{"compound": "SrRuCuZn", "space_group": "R3m", "method": "r2SCAN", "remark": "doubtful", "mean Fermi velocity ⟨v_F⟩ [10⁵ m/s]": 4.353}